Simulation summary

formula; space group; theory; remark; result
dysprosium silver selenide (DyAgSe2); R-3m, rhombohedral; DFT-PBEsol; -; "mean Fermi velocity ⟨v_F⟩ 0.601 10⁵ m/s; spin polarization near the Fermi level -91.66 %; maximum spin magnetic moment on a single atom 4.732 μ_B"
PbSiC2; Pmm2, orthorhombic; DFT (LDA); doubtful; mean Fermi velocity ⟨v_F⟩ 6.680 10⁵ m/s